crystal & case & theory & static permittivity perpendicular to c (at fixed strain) & static permittivity along c (at fixed strain) \\
\hline
AlN (wurtzite) & at zero stress & HSE06 & 7.72 & 9.15 \\